1. ScCu2Ga4 (space group R-3m): SevenNet-0 (machine-learned potential) (remark: doubtful: it relaxed to a cell whose proportions differ from the given one's by over 8%) E_f -0.32 eV/atom
2. ScSb3Se2Te4 (space group R3m): LDA (remark: doubtful: it includes the strain energy of another functional's geometry) E_f -0.45 eV/atom
3. MnFe2Co (space group R-3m): HSE06 E_f 0.04 eV/atom
4. In7Sn2 (space group P-31m): r²SCAN E_f 0.05 eV/atom
5. HfRuN2 (space group Pmma): r²SCAN (remark: doubtful: two programs disagree under PBEsol) E_f -0.69 eV/atom
6. BaPtO3 (space group Cmcm): GGA-PBEsol E_f -1.52 eV/atom
7. Nb7MoC4 (space group P3m1): HSE06 E_f -0.60 eV/atom
8. MgTiAu4 (space group Cmmm): GGA-PBEsol E_f -0.51 eV/atom
9. ordered Sr0.5Ca1.5Zn (space group P4mm): PET-OMat-S (machine-learned potential) E_f -0.16 eV/atom
10. Li5Ga4 (space group P-3m1): GGA-PBEsol E_f -0.35 eV/atom
11. RbScGeBr5Cl (space group P1): r²SCAN E_f -1.69 eV/atom
12. Sn2Pt2S7Te (space group Cm): HSE06 E_f -0.44 eV/atom
13. Cd4SiGeO8 (space group F-43m): MACE-MPA-0 (machine-learned potential) E_f -1.65 eV/atom
14. NaNCO (space group Cmcm): RPA@r2SCAN E_f -0.24 eV/atom
15. TaNbMoNi (space group F-43m): WC E_f -0.06 eV/atom
16. CsKPdCl4 (space group Pmmm): r²SCAN E_f -1.64 eV/atom
17. Ti2ZrNi (space group P4/mmm): PET-OMat-S (machine-learned potential) E_f -0.17 eV/atom
18. SrLa2Zn3 (space group P4/mmm): N12 E_f -0.21 eV/atom
19. PbGe2Br6 (space group C2/m): PET-MAD-S 1.6 (machine-learned potential) E_f -0.80 eV/atom
20. HgMoN2 (space group P6_3mc): HSE06 E_f 0.21 eV/atom
21. Ta2WVC4 (space group Cmmm): r²SCAN E_f -0.45 eV/atom
22. ScY2Ga2N5 (space group R3m): r²SCAN E_f -1.15 eV/atom
23. Zr2TiS2Se4 (space group P3m1): r²SCAN (remark: doubtful: it includes the strain energy of another functional's geometry) E_f -1.54 eV/atom
24. HfAu5Al4 (space group P4/mmm): GGA-PBEsol E_f -0.38 eV/atom
25. IrC2 (space group Immm): RPA@r2SCAN E_f 1.08 eV/atom
26. Cu2ScInS3Te (space group P1): r²SCAN E_f -0.89 eV/atom
27. MoSn2S6 (space group R-3): HSE06 (remark: doubtful: it includes the strain energy of another functional's geometry) E_f -0.35 eV/atom
28. Li2ThGeSeS3 (space group Pm): revTPSS (remark: doubtful: it includes the strain energy of another functional's geometry) E_f -1.28 eV/atom
29. Cu2Sn (space group Fm-3m): HSE06 E_f 0.21 eV/atom
30. SnGeSTe (space group R3m): vdW-DF-C09 (remark: doubtful: it includes the strain energy of another functional's geometry) E_f -0.38 eV/atom
31. SrScPO (space group Pmc2_1): GGA-PBEsol E_f -2.12 eV/atom
32. HfZrPtS6 (space group P3m1): r2SCAN+rVV10 (remark: doubtful: it includes the strain energy of another functional's geometry) E_f -1.42 eV/atom